Crystal; System; Method; Remark; Result
amorphous InGaZnO4 surface carrying 6.9 × 10¹⁴ OH/cm²; "band of the bend of OH bonded to two Zn (mixed with the bend of OH bonded to Ga and Zn; the higher in wavenumber of 2 such; 2 modes per cell) at the reacting site after the step O-H* + O-AlCl2* → (O)2AlCl* + HCl (earlier: AlCl3 monomer binds at O-H and loses Cl as HCl), in-plane cell area of 1.2 nm²"; r²SCAN+rVV10; "one small patch, and a learned potential made the glass; other bonds also changed, which the equation doesn't show; the product may have lower forms"; share of the named motion in the band 43 %
bare Ta(110); ordered monolayer of C6H6O (R-OH → RO* + ½ H2, R = phenyl), 3.72 molecules per nm², 2 per cell; optB88-vdW on rev-vdW-DF2 geometries; "this kind of calculation missed its lab check; such changes were mostly too negative; noisy by about 0.05 eV; a ring has leant over, and binds through its carbons"; change in work function on coating -1.83 eV